First-principles data

a single Mg adatom at a B step (with a triangular microfacet) of Ir(111)
functional: transition-state theory on PBEsol with r2SCAN+rVV10's prefactor
remark: the same calculation in r2SCAN+rVV10 missed its lab check on barriers
hop frequency per pathway for crossing the descending step at 25 °C: 820000 s⁻¹
hop frequency per pathway for crossing the descending step at 100 °C: 1.7e+07 s⁻¹
hop frequency per pathway for crossing the descending step at 250 °C: 5.7e+08 s⁻¹
hop frequency per pathway for crossing the descending step at 400 °C: 3.9e+09 s⁻¹